DFT results

crystal	space group	system	functional	remark	defect formation energy [eV]
ordered Hf0.5Zr0.25Ti0.25O2	#121	neutral antisite Zr on the Hf sublattice, vs. pure elements, 24 atoms/cell	MACE-MPA-0+D3(BJ) (machine-learned potential)	-	0.6
Al3S4	Fd-3m	neutral S vacancy, 56-atom cell, Al-rich	PET-MAD-S 1.6 (machine-learned potential)	-	-0.9
BiSrTe2F	-	neutral F vacancy in a sheet, vs. pure elements, 20 atoms/cell	PBEsol	doubtful: the k-mesh, or the interpolation on it, may be too coarse	5.7
GaIn2N3	#44	neutral Ga vacancy, vs. pure elements, 30 atoms/cell	PBEsol	-	7.5
ordered LiCl0.8Br0.2	#139	neutral Li vacancy (next to 6 Cl), vs. pure elements, 50 atoms/cell	PET-OMat-S+D3(BJ) (machine-learned potential)	-	3.0
GeSi7	R3m	neutral H interstitial, 32-atom cell, Ge-rich	PBEsol	doubtful: it includes the strain energy of another functional's geometry	1.4
W2Mo3S3Se7	Cm	neutral W vacancy (next to 2 S and 4 Se), 30-atom cell, from the pure elements	optB88-vdW	doubtful: it includes the strain energy of another functional's geometry	4.9
In3As2Sb	#156	neutral As vacancy (site 2 of 4), vs. pure elements, 36 atoms/cell	PBEsol	-	2.4
CuZnO2	Pmma	neutral Cu-on-Zn antisite, 32-atom cell, from the pure elements	PBEsol	-	1.0
ordered Cd0.5Zn0.5S0.75Se0.25	#156	neutral antisite Cd on the Zn sublattice (site 3 of 4), vs. pure elements, 48 atoms/cell	PBE+D3	doubtful: it includes the strain energy of another functional's geometry	0.2
MoTiN	#156	neutral N vacancy, vs. pure elements, 27 atoms/cell	PBE	doubtful: it includes the strain energy of another functional's geometry	2.8
Nb2PbBaO6	#225	neutral H interstitial, vs. pure elements, 30 atoms/cell	PBEsol	-	1.1